Calculations on near-interface N vacancy in Si₃N₄/GaN(11̄00) (2.5 Å into the amorphous Si3N4 from interface 2, at a site bonded to 3 Si) with TASK (remark: one site in one model; one charge is only metastable; the same calculation in HSE06 missed its lab check) yield an E_t − E_v (0/-1), GaN of 3.59 eV.

Calculations on an N vacancy near the interface of SiO2 on GaN(1-100) (0.5 Å into the GaN from interface 1, at a site bonded to 3 Ga + 1 Si) with TASK (remark: one site in one model; one charge is only metastable; the same calculation in HSE06 missed its lab check) yield an E_t − E_v (-1/-2), GaN of 3.77 eV and an E_t − E_v (-2/-3), GaN of 4.37 eV.

With HSE06 hybrid DFT, we obtain for interstitial O near the interface of Al2SiO5 on GaN(0001) (5.4 Å into the GaN from interface 2, the N face, (000-1), of GaN against Al2SiO5, bonded to 4 Ga at charge +2, bonded to 3 Ga at charge -2) (remark: one site in one model; this method missed its lab check) an E_t − E_v (0/-2), GaN of 2.87 eV, a thermodynamic transition level (0/-2), energy below the conduction band edge of GaN of 0.34 eV, an ε(0/-2) − E_VBM, a-Al₂SiO₅ of 3.82 eV and a depth of the (0/-2) defect level below the conduction band edge of amorphous Al₂SiO₅ of 1.90 eV.

With HISS, we obtain for an N vacancy with added 2 H near the interface of Al2O3 on GaN(0001) (0.9 Å into the GaN from interface 2, the N face, (000-1), of GaN against Al2O3) (remark: one site in one model; a metastable level in HSE06; the same calculation in HSE06 missed its lab check) an E_t − E_v (+3/+2), GaN of 2.95 eV, an E_t − E_v (+2/+1), GaN of 2.59 eV, an E_t − E_v (+1/0), GaN of 4.03 eV and an E_t − E_v (0/-1), GaN of 3.61 eV.